Simulation summary

At the r2SCAN level, NaAcSbH (space group P-6m2) shows a volume per atom of 23.7 Å³ per atom. At the r2SCAN+D3(BJ) level, Ti3S2Se4 (space group #156) shows a volume per atom of 20.9 Å³ per atom.